First-principles data

compound & space group & case & functional & lattice constant a [Å] & lattice parameter b [Å] & c [Å] & crystal density [g/cc] & ⟨d$_{NN}$⟩ [Å] & shortest bond length from Al to its first coordination sphere [Å] \\
\hline
InAl$_{2}$P$_{3}$ & #36 & biaxial ε$_{∥}$ = -1.5%, (001) plane & PBE & 11.77 & 6.800 & 6.592 & 3.294 & 2.389 & 2.354 \\